Calculated properties

When TaNbCN (R3m, No. 160) is calculated with DFT (PBEsol), the heat of formation is -0.95 eV per atom.
When Cd₂SSe (R3m, No. 160) is calculated with DFT (LDA) (remark: doubtful: it includes the strain energy of another functional's geometry), the heat of formation is -0.60 eV per atom.